bcc antimony; HSEsol; calculated energy gap: 0.0 eV [lab value: Sb (amorphous): band gap 0.1 eV]